Computed values

Al2NP [R3m] | DFT-PBE | lowest optical phonon at the zone centre (negative if imaginary) 151.6 cm⁻¹
HfNiGe [F-43m] | DFT-PBEsol | elastic constant C44 93.89 GPa | Poisson's ratio (Hill average) 0.260 | longitudinal speed of sound in a polycrystal 5.137 km/s | transverse speed of sound in a polycrystal 2.925 km/s | elastic Debye temperature 383.1 K
InGaO3 II, under 6 GPa | DFT-PBEsol (remark: without LO-TO splitting) | top optical phonon 681 cm⁻¹
hcp Cd [P63/mmc], at 4 GPa | PBE+D4 | density of states within about 0.2 eV of the Fermi level 0.262 states/eV per atom | mean Fermi velocity 12.18 10⁵ m/s
ordered CdS0.5Se0.5 [P-4m2] | DFT-PBEsol | hole mass (harmonic mean over directions) 0.187 m_e | shear modulus (Hill average) 16.24 GPa | Young's modulus (Hill average) 44.45 GPa | elastic constant C11 84.10 GPa | elastic constant C12 35.51 GPa
Ag-Sn compound Ag2Sn [Fm-3m] | r²SCAN+D3(BJ)-ATM | calculated band gap 0.00 eV
tantalum molybdenum carbide (Ta3MoC2) [P3m1] | DFT-PBEsol | volume 13.3 Å³ per atom
hafnium zirconium nitride (HfZr2N3) [P-3m1] | PET-OMat-S (machine-learned potential) | shear modulus (Hill average) 131.8 GPa | Young's modulus (Hill average) 334.2 GPa | elastic constant C11 407.5 GPa | elastic constant C12 143.9 GPa | elastic constant C13 172.0 GPa | elastic constant C33 372.3 GPa